Calculations on Y$_2$Lu$_2$S$_3$O$_4$ (Amm2) with SCAN (remark: doubtful: it includes the strain energy of another functional's geometry) yield a ΔH$_{mix}$ relative to Y$_4$S$_3$O$_4$ (Amm2) and Lu$_4$S$_3$O$_4$ (Amm2) of -2.992 meV atom⁻¹.

With TM, we obtain for YLu3S3O4 (Amm2) (remark: doubtful: it includes the strain energy of another functional's geometry) a ΔH$_{mix}$ relative to Y$_4$S$_3$O$_4$ (Amm2) and Lu$_4$S$_3$O$_4$ (Amm2) of 4.801 meV atom⁻¹.